At the DFT-HSE06 level, RuMoNb2 [Fm-3m] shows a density of states within about 0.4 eV of the Fermi level of 0.292 states/eV per atom. According to r2SCAN+rVV10, a neutral Sn-site vacancy (V_Sn) (2-fold site) in Sn3FeCa [I4mm] (supercell size: 25 atoms) has a density of states within about 0.4 eV of the Fermi level of 0.545 states/eV per atom, a spin polarisation near the Fermi level of -33.75 %, a net spin moment of the cell of 12.17 μB and a largest spin moment on one atom of 2.826 μB. At the DFT-HSE06 level, MoHfN [P4/nmm] shows a density of states within about 0.4 eV of the Fermi level of 0.298 states/eV per atom. At the optPBE-vdW level, a neutral Nb-site vacancy (V_Nb) in PtMo2Nb [P4_2/mmc] (supercell size: 32 atoms) shows a density of states within about 0.4 eV of the Fermi level of 1.078 states/eV per atom. According to DFT-r2SCAN, HfAg2P2 [C2/m] (remark: doubtful: the average over energy may be far from the value at the Fermi level itself, and can even change the other way) has a density of states within about 0.4 eV of the Fermi level of 0.111 states/eV per atom. According to r2SCAN+SOC, Al3Pd3PtGe [R3] has a density of states within about 0.4 eV of the Fermi level of 0.252 states/eV per atom. According to DFT-HSE06, Ag substituting for In (site 2 of 3) in Cu2In3Ga [P-4m2] (1 in 12) has a density of states within about 0.4 eV of the Fermi level of 0.293 states/eV per atom. According to DFT-PBEsol, ZnAg2Y3Mg3 [P31m] has a density of states within about 0.4 eV of the Fermi level of 0.779 states/eV per atom. According to OFR2, a Sb dopant on a Mn site (Sb_Mn) in Al12Mn [Im-3] (1/4 substitution) has a density of states within about 0.4 eV of the Fermi level of 0.395 states/eV per atom. At the DFT-r2SCAN level, a neutral Zr-on-Sn antisite in ZrAuInSn [Pmmm] (32-atom cell) shows a density of states within about 0.4 eV of the Fermi level of 0.444 states/eV per atom. According to DFT-r2SCAN, a Hf dopant on a Lu site (Hf_Lu) in Ga12NiLu4 [Im-3m] (1/8 substitution) has a density of states within about 0.4 eV of the Fermi level of 0.262 states/eV per atom. According to DFT-PBEsol, Rh2HfY2 [P4/mbm] has a density of states within about 0.4 eV of the Fermi level of 0.774 states/eV per atom. According to DFT-r2SCAN, a F dopant on an O site (F_O) (next to 1 Co and 1 Mn) in MnCoLaSr2O7 [I4mm] (1/28 substitution) (remark: doubtful: the cells may be in different spin or electronic states, so their differences needn't come from the stated change) has a density of states within about 0.4 eV of the Fermi level of 0.224 states/eV per atom, a spin polarisation near the Fermi level of -54.58 %, a net spin moment of the cell of 20.88 μB and a largest spin moment on one atom of 3.090 μB. At the r2SCAN+rVV10 level, a Li dopant on a Ni site (Li_Ni) in rhombohedral NiLaO3 (1/8 substitution) shows a density of states within about 0.4 eV of the Fermi level of 0.099 states/eV per atom, a spin polarisation near the Fermi level of 69.46 %, a net spin moment of the cell of 5 μB and a largest spin moment on one atom of 1.055 μB. At the DFT-PBEsol level, an Al dopant on a Ta site (Al_Ta) in AlB2-type TaB2 [P6/mmm] (12.5% Al doping) shows a density of states within about 0.4 eV of the Fermi level of 0.304 states/eV per atom. At the DFT (LDA) level, a Ti dopant on a Sc site (Ti_Sc) (next to 2 As, 3 Sb and 1 Te) in Sc4Sb2AsTe [P2/m] (1/16 substitution) shows a density of states within about 0.4 eV of the Fermi level of 0.425 states/eV per atom, a spin polarisation near the Fermi level of 5.97 %, a net spin moment of the cell of 0.717 μB and a largest spin moment on one atom of 0.550 μB.